Computed values

amorphous Si3N4 with 4.3 NH2 and 4.3 NH per nm², reaction N-H* + Hf(NMe2)4 → N-Hf(NMe2)3* + HNMe2 (Hf(NMe2)4 = tetrakis(dimethylamido)hafnium) at a full inhibitor layer of octylphosphonic acid (bound by OctPO3H2 + NH2* → PC8H18O3* + NH3; 4.3 per nm²), 1.16 nm² cell, gas at 10 Pa / transition-state theory on r2SCAN+rVV10 (remark: not checked against measurements; from a constrained structure, not a true saddle; its edge-sharing tetrahedra may be unusually reactive; one patch of a glass that a learned potential made; other bonds change too; the slab has a lower form; with estimated vibrations) / log10 of the prefactor of the reaction from the adsorbed state in s⁻¹ (250 °C) 8.6 / log10 of the rate constant of the reaction from the adsorbed state in s⁻¹ (250 °C) -109.5
clean (110) surface of molybdenum, reaction MoF6 → MoF5* + F* at a full inhibitor layer of butanal (bound by butanal → C4H7O* + ½ H2; 5.9 per nm²), less one molecule per cell,, supercell area of 1.54 nm² / r2SCAN+rVV10 (remark: not checked against measurements; other bonds change too; the inhibitors move aside, over an unknown barrier) / reaction energy (from the separated reactants to the adsorbed products) -2.67 eV
amorphous Si2N2O with surface coverages of 1.7 nm⁻² for NH2, 3.4 nm⁻² for OH and 3.4 nm⁻² for NH, reaction O-H* + Ru(PhEt)(Et-chd) → O-Ru(PhEt)(Et-chd·H)* (Ru(PhEt)(Et-chd) = (1-ethyl-1,4-cyclohexadiene)(ethylbenzene)ruthenium), supercell area of 1.18 nm² / rev-vdW-DF2//r2SCAN+rVV10 (remark: not checked against measurements; its edge-sharing tetrahedra may be unusually reactive; one patch of a glass that a learned potential made; the slab has a lower form) / reaction energy (from the separated reactants to the adsorbed products) -0.27 eV
bare TiN(100), reaction Mo(CO)6 → Mo(CO)5* + CO* at a full inhibitor layer of methanesulfonic acid (bound by MeSO3H → CH3SO3* + ½ H2; 5.6 per nm²), less one molecule per cell,, 1.78 nm² cell, gas at 10 Pa / transition-state theory on optB88-vdW//r2SCAN+rVV10 (remark: not checked against measurements; a surface atom is drawn up, over an unknown barrier; from a constrained structure, not a true saddle; its electronic state is in doubt; the final products' energy is unknown; with estimated vibrations) / log10 of the net rate per site in s⁻¹, ignoring competing reactions (150 °C) -41.9 / log10 of the net rate per site in s⁻¹, ignoring competing reactions (250 °C) -34.3 / log10 of the net rate per site in s⁻¹, ignoring competing reactions (350 °C) -29.1
2×1 reconstruction of Si(100) saturated with one H per dimer atom, compared against amorphous SiO2 carrying 4.1 OH per nm², initial uptake of bis(2,4-dimethylpentadienyl)ruthenium with no inhibitor, gas-phase precursor at a pressure of 10 Pa / transition-state theory on rev-vdW-DF2//r2SCAN+rVV10 (no better than guessing on published processes) (remark: this method missed its lab check on sticking probabilities; first steps on ideal surfaces, not a film's selectivity; one patch of a glass that a learned potential made; the slab has a lower form; this approach missed its lab check on selectivity; uptake on H-terminated Si may be too low; uptake on SiO2 is rough) / log10 of the uptake rate on H-terminated Si over that on SiO2 (150 °C) -3.2 / log10 of the uptake rate on H-terminated Si over that on SiO2 (250 °C) -2.8 / log10 of the uptake rate on H-terminated Si over that on SiO2 (350 °C) -2.2
bare a-HfO2, reaction Hf(OtBu)4 → Hf(OtBu)3* + OtBu* (Hf(OtBu)4 = tetrakis(tert-butoxo)hafnium), 10 Pa gas pressure, 1.19 nm² cell / transition-state theory on ωB97M-V//r2SCAN+rVV10 (remark: r2SCAN+rVV10 missed its lab check on sticking probabilities; crowded by its periodic images; one patch of a glass that a learned potential made) / Arrhenius activation energy of the reaction from the adsorbed state (250 °C) 0.50 eV / log10 of the rate constant of the reaction from the adsorbed state in s⁻¹ (250 °C) 7.7 / log10 of the reverse rate constant in s⁻¹ (250 °C) 7.2 / log10 of the forward rate per site in s⁻¹, ignoring the reverse reaction (250 °C) 4.0
W(110) with a (2×1) overlayer of 0.5 ML O in threefold hollow sites, HfCl4 adsorbed on a full inhibitor layer of aniline (bound by aniline → C6H6N* + ½ H2; 3.5 per nm²), less one molecule per cell,, 10 Pa gas pressure, 1.70 nm² cell / transition-state theory on rev-vdW-DF2//r2SCAN+rVV10 (remark: not checked against measurements; the inhibitors move aside, over an unknown barrier; with estimated vibrations) / log10 of the equilibrium fractional coverage by the intact molecule, ignoring reactions (250 °C) -8.3
amorphous Al2O3 with 7.2 OH per nm², reaction O-H* + MoF6 → O-MoF5* + HF at a full inhibitor layer of ethanol (bound by EtOH + OH* → C2H5O* + H2O; 5.4 per nm²), less one molecule per cell,, 1.11 nm² cell, gas at 10 Pa / transition-state theory on rev-vdW-DF2//r2SCAN+rVV10 (remark: not checked against measurements; one patch of a glass that a learned potential made; the slab has a lower form; with estimated vibrations) / log10 of the net rate per site in s⁻¹, ignoring competing reactions (250 °C) -7.5 / log10 of the net rate per site in s⁻¹, ignoring competing reactions (400 °C) -6.0 / log10 of the net rate per site in s⁻¹, ignoring competing reactions (550 °C) -5.0